Computed values

ordered Hf0.6Zr0.4Se2, neutral vacancy on the Se sublattice (VSe) (site 3 of 5) in a sheet, cell size N_atoms = 30
functional: HSE06
theoretical HOMO-LUMO energy gap ΔE_HL: 0.000 eV

Ga2AlP3 (P3m1), In on the Al site (InAl) (site 1 of 2), 1/8 substitution
functional: PET-OMat-S (machine-learned potential)
substitution energy: 0.94 eV

TaV5C4(100) surface (C2/m), 18.4 Å thick
functional: OFR2
WF: 4.31 eV

La2AlSi (Pmc2_1)
functional: PBEsol
bulk modulus K: 60 GPa

HfPd9Bi2 (P4/mmm), neutral N interstitial (N_i), cell size N_atoms = 24
functional: optB88-vdW
electronic density of states near the Fermi level (within about 0.4 eV): 0.514 states/eV per atom

Mg5ZnO6 (P-4m2), N on the O site (NO) (site 1 of 3), 1/12 substitution
functional: r2SCAN
net magnetic moment of the simulation cell (spin only): 1 μ_B
largest on-site spin moment: 0.520 μ_B

BiAs3Se3O4 (Amm2)
functional: r2SCAN
average distance between As and its 4 nearest neighbours: 2.218 Å

Y3Pd2Al(101) surface (P4/mmm), 9.9 Å thick
functional: WC
electronic density of states near the Fermi level (within about 0.2 eV): 0.572 states/eV per atom